DFT-r2SCAN run on ScHfZn2 (P4/mmm) finished: average Sc Bader charge = 1.42 e, average Hf Bader charge = 1.07 e, average Zn Bader charge = -1.25 e
DFT-r2SCAN run on NaPtPaS3 (Cmcm) finished: average Na Bader charge = 0.89 e, average Pt Bader charge = -0.29 e, average Pa Bader charge = 2.21 e, average S Bader charge = -0.94 e
DFT-r2SCAN run on Ba2AuIn2 (Amm2) finished: average Ba Bader charge = 1.19 e, average Au Bader charge = -1.10 e, average In Bader charge = -0.64 e
r2SCAN+U run on SrZnNi(PO4)2 (P-1) finished: average Sr Bader charge = 1.71 e, average Zn Bader charge = 1.41 e, average Ni Bader charge = 1.39 e, average P Bader charge = 3.87 e, average O Bader charge = -1.53 e
DFT-r2SCAN run on ScRhCuSi2 (I-4m2) finished: average Sc Bader charge = 1.62 e, average Rh Bader charge = -1.23 e, average Cu Bader charge = -0.18 e, average Si Bader charge = -0.11 e
r2SCAN+rVV10 run on Sr3SiCl2 (Immm) finished: average Sr Bader charge = 1.42 e, average Si Bader charge = -2.40 e, average Cl Bader charge = -0.94 e
DFT-r2SCAN run on Ba3Ho2WO9 (P-3m1) finished: average Ba Bader charge = 1.59 e, average Ho Bader charge = 2.14 e, average W Bader charge = 3.15 e, average O Bader charge = -1.36 e
DFT-r2SCAN run on Ti5Si2P (I4/mcm) finished: average Ti Bader charge = 1.06 e, average Si Bader charge = -1.66 e, average P Bader charge = -1.96 e
r2SCAN+rVV10 run on Tl2BeBr4 (P2_1/m) finished: average Tl Bader charge = 0.71 e, average Be Bader charge = 1.68 e, average Br Bader charge = -0.78 e
r2SCAN+U run on CaCuPdF6 (P4_2nm) finished: average Ca Bader charge = 1.69 e, average Cu Bader charge = 1.47 e, average Pd Bader charge = 1.33 e, average F Bader charge = -0.75 e
DFT-r2SCAN run on Mn2Au (I4/mmm) finished: average Mn Bader charge = 0.61 e, average Au Bader charge = -1.23 e
DFT-r2SCAN run on Pt6Cu2In (P4_2/mnm) finished: average Pt Bader charge = -0.30 e, average Cu Bader charge = 0.39 e, average In Bader charge = 1.04 e
DFT-r2SCAN run on Ca2MgIr3Si4 (P-4m2) finished: average Ca Bader charge = 1.41 e, average Mg Bader charge = 1.58 e, average Ir Bader charge = -2.13 e, average Si Bader charge = 0.50 e
DFT-r2SCAN run on Ti5Ru4Ga (P4/mmm) finished: average Ti Bader charge = 1.38 e, average Ru Bader charge = -1.47 e, average Ga Bader charge = -1.00 e
r2SCAN+rVV10 run on La2AsSe (I41/amd) finished: average La Bader charge = 1.61 e, average As Bader charge = -1.79 e, average Se Bader charge = -1.44 e
DFT-r2SCAN run on Cu2ZnSi (R3m) finished: average Cu Bader charge = -0.08 e, average Zn Bader charge = 0.10 e, average Si Bader charge = 0.07 e
r2SCAN+rVV10 run on TlBr3 (C2/m) finished: average Tl Bader charge = 1.15 e, average Br Bader charge = -0.38 e
r2SCAN+rVV10 run on Ba2PdAs2 (C2/m) finished: average Ba Bader charge = 1.29 e, average Pd Bader charge = -0.54 e, average As Bader charge = -1.02 e
DFT-r2SCAN run on TiMnCo2 (P4/mmm) finished: average Ti Bader charge = 1.35 e, average Mn Bader charge = 0.36 e, average Co Bader charge = -0.85 e
DFT-r2SCAN run on Tl2SrP2O6 (C2/m) finished: average Tl Bader charge = 0.79 e, average Sr Bader charge = 1.70 e, average P Bader charge = 3.03 e, average O Bader charge = -1.56 e
r2SCAN+U run on Fe3VSb2(PO4)6 (P1) finished: average Fe Bader charge = 2.06 e, average V Bader charge = 2.12 e, average Sb Bader charge = 2.10 e, average P Bader charge = 3.89 e, average O Bader charge = -1.49 e
DFT-r2SCAN run on RhCu3Al6 (P3m1) finished: average Rh Bader charge = -3.87 e, average Cu Bader charge = -1.91 e, average Al Bader charge = 1.60 e
r2SCAN+rVV10 run on Sc2I3 (C2/m) finished: average Sc Bader charge = 1.03 e, average I Bader charge = -0.69 e
r2SCAN+rVV10 run on KTh2Se6 (Immm) finished: average K Bader charge = 0.83 e, average Th Bader charge = 2.23 e, average Se Bader charge = -0.88 e